First-principles data

[r²SCAN with semicore states] a-InGaZnO (In:Ga:Zn = 5:1:6), O atom (bonded to 2 In and 2 Zn at 1.97 to 2.15 Å), defect-free, quenched sample 2 (remark: such values missed their lab check; a learned potential made the glass; the sign means little, as η is near 1): quadrupole coupling C_Q of ¹⁷O = -2.17 MHz
[RPBE//rev-vdW-DF2] reaction Al(dmap)I* → AlI* + dmap* on Al/Ni-terminated NiAl(110), dmap: 1-dimethylamino-2-propoxide: activation barrier from the adsorbed reactant = 1.72 eV